DFT results

B1 ZnO(110) slab, 9.2 Å film
functional: PBE+D3
work function: 5.3 eV
measured: ZnO (P63mc): work function = 4.6 eV

Ca2N (R-3m), (11-20) surface, 8.9 Å film
functional: PBEsol
surface energy: 0.9 J/m2